Calculated properties

Within LDA, the (100) surface of CaNi2Ga2 (space group I4/mmm) (4.1 Å film) (remark: doubtful) is found to have a density of states within about 0.2 eV of the Fermi level of 0.442 states/eV per atom. Within HSE06, the (100) face of tetragonal SrLa2Sn2 (space group P4/mbm) (4.5 Å thin film) is found to have a density of states within about 0.2 eV of the Fermi level of 0.835 states/eV per atom. Within r2SCAN, the neutral N vacancy (V_N) in tetragonal Sc5CN4 (space group I4/m) (30-atom supercell, referenced to the pure elements) (remark: doubtful) is found to have a formation energy of 1.9 eV. Within PBEsol, the neutral Pt vacancy (V_Pt) in orthorhombic MnFePtNi (space group Imm2) (supercell of 32 atoms) is found to have a mean outward shift of the defect site's first shell of neighbours of -0.069 Å and a largest shift of a host atom of 0.120 Å. trigonal Au2Ag7 (space group P-31m) was studied in r2SCAN+SOC (remark: doubtful), where its density of states within about 0.4 eV of the Fermi level equals 0.281 states/eV per atom. Within mTASK, orthorhombic Zn2Cd2STe3 (space group Cmm2) is found to have a hole mass (harmonic mean over directions) of 0.319 m_e. tetragonal Ba2Au3Sn4As (space group P-4m2) was studied in LDA, where its density of states within about 0.4 eV of the Fermi level equals 0.405 states/eV per atom. Within WC, a Cd dopant on an Ag site (Cd_Ag) in triclinic AgC2N2H4S (space group P-1) (site fraction 1/6) (remark: doubtful) is found to have a net spin moment of the cell of 0.000 μB and a largest spin moment on one atom of 0.000 μB. Within HSE06, a Hf dopant on an Y site (Hf_Y) in monoclinic YCuSe2 (space group P21/c) (site fraction 1/8) (remark: doubtful: it includes the strain energy of another functional's geometry) is found to have a substitution energy of 3.2 eV. A sheet of rhombohedral GaGeSe (space group R-3m) (1-layer slab) was studied in PET-OMat-S+D3(BJ) (machine-learned potential), where its formation energy equals -0.3 eV/atom. The (110) face of monoclinic Sr6GeN2 (space group C2/m) (9.5 Å thin film) was studied in r2SCAN, where its density of states within about 0.2 eV of the Fermi level equals 0.591 states/eV per atom. A Si dopant on an Al site (Si_Al) in orthorhombic Ti4Al3 (space group Cmmm) (site fraction 1/12) was studied in r2SCAN+rVV10, where its substitution energy equals -0.6 eV. Within r2SCAN, a neutral Sb-on-Ti antisite in TiV5Sb2 (space group P-4m2) (32-atom cell, from the pure elements) is found to have a formation energy of 2.8 eV. An Au dopant on a Mg site (Au_Mg) in hexagonal MgSn2 (space group P-62m) (site fraction 1/12) was studied in HSE06, where its density of states within about 0.4 eV of the Fermi level equals 0.424 states/eV per atom. Within r2SCAN+rVV10, a Cu dopant on a Cr site (Cu_Cr) (site 1 of 2) in orthorhombic Cr3C2 (space group Cmcm) (site fraction 1/18) is found to have a substitution energy of 1.9 eV. Within LDA, trigonal CdBiSb (space group P3m1) is found to have a calculated band gap of 0.0 eV.